Computed values

Within r2SCAN with semicore states, an O atom (bonded to 2 In and 1 Ga at 1.80 to 2.20 Å) in a-InGaO (In:Ga = 2:1) (defect-free, melt-quenched sample 4) (remark: such values missed their lab check; a learned potential made the glass) is found to have an electric quadrupole coupling constant C_Q of the O-17 nucleus of 4.37 MHz.